interstitial S at the (10 -6 -4 1)/(8 -6 -2 -9) asymmetric grain boundary (70°) of hcp Ru, site no. 25 of 76 in order of increasing energy from a machine-learning potential, 0.99 solutes per nm² by r2SCAN -> shortest S-Ru distance 2.16 Å, Bader charge of the S solute -0.54 e, Voronoi volume of the S solute 13.4 Å³
Σ7(321)[-111] symmetric tilt GB of CsCl-type RuAl with S replacing Ru, solute coverage of 1.0 nm⁻² by r2SCAN -> shortest S-Ru distance 2.32 Å, shortest S-Al distance 2.43 Å, Bader charge of the S solute -1.27 e, expansion normal to the boundary, relative to the clean one 0.08 Å